DFT results

According to ωB97M-V/SMD//B3LYP-D4, the aqueous oxidation of the Si-H bond of Si(OSiH3)3-H (a cluster model of silicon's native oxide) by HO2⁻ (3 more waters included explicitly, 1 mol dm⁻³ etchant, oxidation proceeds stepwise) (remark: this method missed its lab check) has a Gibbs energy of the reactant complex relative to the separated reactants (25 °C) of 25.6 kJ/mol, a Gibbs energy of the first transition state relative to the separated reactants (Si-O forms, 25 °C) of 30.1 kJ/mol, a Gibbs energy of the intermediate relative to the separated reactants (adduct, 25 °C) of -1.3 kJ/mol and a Gibbs energy of the product complex relative to the separated reactants (25 °C) of -459.8 kJ/mol.
At the PBE0-D3(BJ)/SMD//B3LYP-D4 level, the aqueous cleavage of the Si-O bond of Si(C3H7)(OH)2-OSiH3 (a cluster model of a low-k film or a silane's monolayer) by HF2⁻ (extra explicit waters: 3, etchant: 1 M, mechanism: associative) (remark: this method missed its lab check) shows a Gibbs energy of the reactant complex relative to the separated reactants (25 °C) of 12.5 kJ/mol, a Gibbs energy of the first transition state relative to the separated reactants (Si-F forms, 25 °C) of 67.8 kJ/mol, a Gibbs energy of the intermediate relative to the separated reactants (adduct, 25 °C) of 53.7 kJ/mol, a Gibbs energy of the second transition state relative to the separated reactants (Si-O breaks and H transfer, 25 °C) of 63.8 kJ/mol and a Gibbs energy of the product complex relative to the separated reactants (25 °C) of 17.7 kJ/mol.
At the PBE0-D3(BJ)/SMD//B3LYP-D4 level, aqueous Si–N bond hydrolysis in the silicon nitride model cluster SiF3-N(SiH3)2 with assistance from H2PO4⁻ (extra explicit waters: 3, etchant: 1 M, mechanism: associative) (remark: this method missed its lab check) shows a Gibbs energy of the reactant complex relative to the separated reactants (25 °C) of 32.8 kJ/mol, a Gibbs energy of the first transition state relative to the separated reactants (Si-O forms and H transfer, 25 °C) of 39.4 kJ/mol, a Gibbs energy of the first intermediate relative to the separated reactants (adduct, 25 °C) of -17.9 kJ/mol, a Gibbs energy of the second transition state relative to the separated reactants (Si-O forms, 25 °C) of 15.0 kJ/mol, a Gibbs energy of the second intermediate relative to the separated reactants (adduct, 25 °C) of -0.6 kJ/mol and a Gibbs energy of the third transition state relative to the separated reactants (Si-O breaks and H transfer, 25 °C) of 28.5 kJ/mol.
At the r²SCAN-D4/SMD//B3LYP-D4 level, the aqueous cleavage of the Si-Ge bond of Si(OSiH3)3-GeH3 (a cluster model of SiGe under its native oxide) by HF (extra explicit waters: 3, etchant: 1 M, mechanism: associative) (remark: this method missed its lab check) shows a Gibbs energy of the reactant complex relative to the separated reactants (25 °C) of 34.6 kJ/mol, a Gibbs energy of the first transition state relative to the separated reactants (Si-F forms and H transfer, 25 °C) of 54.9 kJ/mol, a Gibbs energy of the first intermediate relative to the separated reactants (adduct, 25 °C) of 45.9 kJ/mol, a Gibbs energy of the second transition state relative to the separated reactants (Si-Ge breaks, 25 °C) of 73.1 kJ/mol and a Gibbs energy of the product complex relative to the separated reactants (25 °C) of -73.0 kJ/mol.
According to r²SCAN-D4/SMD//B3LYP-D4, the aqueous Si-Si cleavage reaction between HF and the Si(OH)3-SiH3 cluster model of silicon (extra explicit waters: 4, etchant: 1 M, mechanism: associative) (remark: this method missed its lab check) has a Gibbs energy of the reactant complex relative to the separated reactants (25 °C) of 12.8 kJ/mol, a Gibbs energy of the first transition state relative to the separated reactants (Si-F forms, 25 °C) of 48.9 kJ/mol, a Gibbs energy of the first intermediate relative to the separated reactants (adduct, 25 °C) of 28.6 kJ/mol, a Gibbs energy of the second transition state relative to the separated reactants (Si-Si breaks, 25 °C) of 63.6 kJ/mol, a Gibbs energy of the second intermediate relative to the separated reactants (with the bond broken and a new group on the center, 25 °C) of 43.3 kJ/mol and a Gibbs energy of the third transition state relative to the separated reactants (H transfer, 25 °C) of 42.8 kJ/mol.
According to PBE0-D3(BJ)/SMD//B3LYP-D4, the oxidation of the Ge–Si bond in the SiGe cluster model Ge(SiH3)(OH)2-SiH3 by H2O2 in aqueous solution (1 further explicit water, etchant at 1 mol/L, multistep oxidation) (remark: this method missed its lab check) has a Gibbs energy of the reactant complex relative to the separated reactants (25 °C) of 16.4 kJ/mol, a Gibbs energy of the first transition state relative to the separated reactants (Si-O forms and 2 H transfers, 25 °C) of 83.7 kJ/mol, a Gibbs energy of the first intermediate relative to the separated reactants (with the bond whole, 25 °C) of 89.1 kJ/mol, a Gibbs energy of the second transition state relative to the separated reactants (Ge-Si breaks, 25 °C) of 100.9 kJ/mol, a Gibbs energy of the second intermediate relative to the separated reactants (with the bond broken and nothing in its place, 25 °C) of 46.9 kJ/mol and a Gibbs energy of the third transition state relative to the separated reactants (Ge-O forms, O-O breaks and 2 H transfers, 25 °C) of 82.6 kJ/mol.
At the ωB97M-V/C-PCM//B3LYP-D4 level, the aqueous cleavage of the Si-N bond of Si(OH)2-NH in the ring Si(OH)2NH(SiH2NH)3 (a cluster model of silicon nitride) by water (in neat water with 3 additional explicit waters, associative route) (remark: this method missed its lab check) shows a Gibbs energy of the reactant complex relative to the separated reactants (25 °C) of 13.9 kJ/mol, a Gibbs energy of the first transition state relative to the separated reactants (Si-O forms, 25 °C) of 64.2 kJ/mol, a Gibbs energy of the first intermediate relative to the separated reactants (adduct, 25 °C) of 60.6 kJ/mol, a Gibbs energy of the second transition state relative to the separated reactants (3 H transfers, 25 °C) of 89.8 kJ/mol, a Gibbs energy of the second intermediate relative to the separated reactants (adduct, 25 °C) of 46.8 kJ/mol and a Gibbs energy of the third transition state relative to the separated reactants (Si-N breaks, 25 °C) of 47.9 kJ/mol.
According to LC-ωPBE-D3(BJ)/SMD//B3LYP-D4, Si–O bond cleavage in Si(OH)3-OSiH3 (a cluster model of SiO2) by HF together with H3O⁺ in aqueous solution (reactants plus 3 explicit H2O, preformed etchant complex conc. 1 M, associative mechanism) (remark: this method missed its lab check) has a Gibbs energy of the reactant complex relative to the separated reactants (25 °C) of 27.4 kJ/mol, a Gibbs energy of the first transition state relative to the separated reactants (Si-F forms and H transfer, 25 °C) of 67.4 kJ/mol, a Gibbs energy of the first intermediate relative to the separated reactants (adduct, 25 °C) of 47.2 kJ/mol, a Gibbs energy of the second transition state relative to the separated reactants (H transfer, 25 °C) of 50.0 kJ/mol, a Gibbs energy of the second intermediate relative to the separated reactants (adduct, 25 °C) of 42.9 kJ/mol and a Gibbs energy of the third transition state relative to the separated reactants (Si-O breaks, 25 °C) of 48.3 kJ/mol.
According to ωB97M-V/SMD//B3LYP-D4, Ta–N bond scission in TaO(OH)2-NHTaO(OH)2 (oxidized Ta nitride surface cluster) by aqueous H2O2 with retention of the O–O bond (extra explicit waters: 3, etchant: 1 M, path: new group binds to the metal first) (remark: this method missed its lab check; includes the metal's uptake of water; the metal may hold too few waters; forms with a further bridge, which can be much lower, were left out) has a Gibbs energy of the reactant complex relative to the separated reactants (25 °C) of -73.5 kJ/mol, a Gibbs energy of the first transition state relative to the separated reactants (Ta-O forms, 25 °C) of -73.2 kJ/mol, a Gibbs energy of the first intermediate relative to the separated reactants (with the bond whole and a new group other than water on the metal, 25 °C) of -84.0 kJ/mol, a Gibbs energy of the second transition state relative to the separated reactants (2 H transfers, 25 °C) of -80.1 kJ/mol, a Gibbs energy of the second intermediate relative to the separated reactants (with the bond whole and a new group other than water on the metal, 25 °C) of -92.7 kJ/mol and a Gibbs energy of the product complex relative to the separated reactants (25 °C) of -124.2 kJ/mol.
According to r²SCAN-D4/SMD//B3LYP-D4, the aqueous cleavage of the Si-O bond of Si(CH3)(OH)2-OSiH3 (a cluster model of a low-k organosilicate) by water (helped by F⁻) (extra explicit waters: 3, etchant: 1 M, mechanism: associative) (remark: this method missed its lab check) has a Gibbs energy of the reactant complex relative to the separated reactants (25 °C) of 3.5 kJ/mol, a Gibbs energy of the first transition state relative to the separated reactants (Si-O forms, 25 °C) of 69.2 kJ/mol, a Gibbs energy of the intermediate relative to the separated reactants (adduct, 25 °C) of 65.8 kJ/mol, a Gibbs energy of the second transition state relative to the separated reactants (Si-O breaks and H transfer, 25 °C) of 93.9 kJ/mol and a Gibbs energy of the product complex relative to the separated reactants (25 °C) of 9.6 kJ/mol.
According to LC-ωPBE-D3(BJ)/SMD//B3LYP-D4, F⁻-induced Si–C bond rupture in Si(OH)3-CH(SiH3)2 (a molecular model of SiC or SiCO) in aqueous media (extra explicit waters: 3, etchant: 1 M, mechanism: associative) (remark: this method missed its lab check) has a Gibbs energy of the reactant complex relative to the separated reactants (25 °C) of 16.6 kJ/mol, a Gibbs energy of the first transition state relative to the separated reactants (Si-F forms, 25 °C) of 52.1 kJ/mol, a Gibbs energy of the intermediate relative to the separated reactants (adduct, 25 °C) of 38.5 kJ/mol, a Gibbs energy of the second transition state relative to the separated reactants (Si-C breaks and H transfer, 25 °C) of 126.4 kJ/mol and a Gibbs energy of the product complex relative to the separated reactants (25 °C) of -38.6 kJ/mol.
According to PBE0-D3(BJ)/SMD//B3LYP-D4, the reaction of H3PO4(aq) with the silicon nitride model cage Si4(NH)6 that breaks the Si–N bond of SiF-NH at one corner (remaining corners terminated with H) (extra explicit waters: 3, etchant: 1 M, mechanism: associative) (remark: this method missed its lab check) has a Gibbs energy of the reactant complex relative to the separated reactants (25 °C) of -5.6 kJ/mol, a Gibbs energy of the first transition state relative to the separated reactants (Si-O forms, 25 °C) of 22.3 kJ/mol, a Gibbs energy of the first intermediate relative to the separated reactants (adduct, 25 °C) of -24.0 kJ/mol, a Gibbs energy of the second intermediate relative to the separated reactants (adduct, 25 °C) of -28.0 kJ/mol and a Gibbs energy of the product complex relative to the separated reactants (25 °C) of -132.3 kJ/mol.
At the ωB97M-V/SMD//B3LYP-D4 level, the breaking of the Si-O bond in a cluster model of SiO2, Si(OH)3-OSi(OH)3, on reaction with OH⁻ in the aqueous phase (extra explicit waters: 6, etchant: 1 M, mechanism: associative) (remark: this method missed its lab check) shows a Gibbs energy of the reactant complex relative to the separated reactants (25 °C) of -38.4 kJ/mol, a Gibbs energy of the first transition state relative to the separated reactants (Si-O forms, 25 °C) of 19.9 kJ/mol, a Gibbs energy of the first intermediate relative to the separated reactants (adduct, 25 °C) of 19.5 kJ/mol, a Gibbs energy of the second intermediate relative to the separated reactants (adduct, 25 °C) of -7.1 kJ/mol, a Gibbs energy of the third transition state relative to the separated reactants (Si-O breaks, 25 °C) of 7.8 kJ/mol and a Gibbs energy of the product complex relative to the separated reactants (25 °C) of -25.6 kJ/mol.
According to r²SCAN-D4/SMD//B3LYP-D4, the aqueous cleavage of the Si-N bond of Si(NH2)-NH at a corner of the cage Si4(NH)6, whose other corners bear H (a cluster model of silicon nitride) by HF (3 further explicit waters, etchant at 1 mol/L, direct path with no adduct) (remark: this method missed its lab check) has a Gibbs energy of the reactant complex relative to the separated reactants (25 °C) of -1.5 kJ/mol, a Gibbs energy of the transition state relative to the separated reactants (Si-F forms and Si-N breaks, 25 °C) of 7.7 kJ/mol and a Gibbs energy of the product complex relative to the separated reactants (25 °C) of -113.4 kJ/mol.
At the LC-ωPBE-D3(BJ)/SMD//B3LYP-D4 level, the aqueous oxidation of the Si-Si bond of SiH2(OH)-SiH2OH (a cluster model of silicon) by peracetic acid (3 further explicit waters, etchant at 1 mol/L, multistep oxidation) (remark: this method missed its lab check) shows a Gibbs energy of the reactant complex relative to the separated reactants (25 °C) of 21.1 kJ/mol, a Gibbs energy of the first transition state relative to the separated reactants (Si-O forms and 2 H transfers, 25 °C) of 62.2 kJ/mol, a Gibbs energy of the intermediate relative to the separated reactants (adduct, 25 °C) of 63.0 kJ/mol, a Gibbs energy of the second transition state relative to the separated reactants (Si-O forms, Si-Si breaks and O-O breaks, 25 °C) of 87.8 kJ/mol and a Gibbs energy of the product complex relative to the separated reactants (25 °C) of -551.5 kJ/mol.
At the LC-ωPBE-D3(BJ)/SMD//B3LYP-D4 level, the aqueous cleavage of the Si-O bond of Si(OSiH3)F2-OSiH3 (a cluster model of SiO2) by H3PO4 (3 further explicit waters, etchant at 1 mol/L, associative path) (remark: this method missed its lab check) shows a Gibbs energy of the reactant complex relative to the separated reactants (25 °C) of 27.0 kJ/mol, a Gibbs energy of the first intermediate relative to the separated reactants (adduct, 25 °C) of 39.8 kJ/mol, a Gibbs energy of the second intermediate relative to the separated reactants (adduct, 25 °C) of 54.1 kJ/mol, a Gibbs energy of the third transition state relative to the separated reactants (Si-O breaks, 25 °C) of 61.6 kJ/mol and a Gibbs energy of the product complex relative to the separated reactants (25 °C) of 42.3 kJ/mol.